Calculated properties

amorphous InGaZnO4, O atom (bonded to 3 In and 1 Ga; 3.34 Å from the defect) at interstitial H (charge +1; as a hydroxyl; nearest metals Ga at 2.3 Å, In at 2.7 Å, In at 2.8 Å, Ga at 2.8 Å and In at 3.0 Å) by DFT (r2SCAN) (remark: not checked against measurements; a learned potential made the glass; without the cell's charged background, about 0.2 eV higher per unit of positive charge; with the core hole its sign may differ) => initial-state O 1s binding-energy shift (relative to its element's mean in the defect-free film) 0.80 eV, initial-state O 1s binding-energy shift (relative to the same atom without the defect) 0.11 eV